DFT results

With r²SCAN, we obtain for MgPd$_{2}$Zn$_{5}$ intermetallic in C2/m (remark: doubtful: the k-mesh, or the interpolation on it, may be too coarse) an a of 10.33 Å.
Calculations on Cd substituting for Al (site 1 of 3) in Ca2Pt3CuAl4 in C222 (1 in 12) with r²SCAN yield an a of 6.122 Å, a cell length b of 6.140 Å, a c-axis length of 10.01 Å, a mean dopant–neighbour distance over the 4 closest atoms of 2.699 Å and a relative change in mean atomic volume of 1.396 %.
Calculations on Ta$_{\mathrm{Nb}}$ (site 2 of 2) in MoNb$_{2}$Se$_{4}$Te$_{2}$ in P3m1 (12.5% Ta substitution) with rVV10 yield an a of 3.534 Å, a c-axis length of 20.60 Å and a relative change in mean atomic volume of -0.062 %.
With r²SCAN, we obtain for OsRh$_{4}$ intermetallic in C2/m an a of 4.657 Å, a cell length b of 2.690 Å, a c-axis length of 11.12 Å, a density ρ of 14.50 g/cm3, a mean nearest-neighbour (NN) spacing of 2.673 Å and an average distance from Os to its 12 nearest neighbors of 2.680 Å.